Calculated properties

HfTa₄C₅ (tetratantalum hafnium pentacarbide) [C2/m, #12], (100) surface plane, t_film = 13.7 Å by DFT (PBEsol) => work function 4.46 eV
TaAs [P-6m2], (11-20) surface, 11.8 Å film by DFT (PBE) => work function 4.25 eV
Ca2Au2Pb [P4/mbm], (100) surface, 7.9 Å film by DFT (PBEsol) => work function 3.29 eV
Li3Ag2 [P4/mmm], (110) surface, 4.5 Å film by DFT (PBEsol) => work function 3.30 eV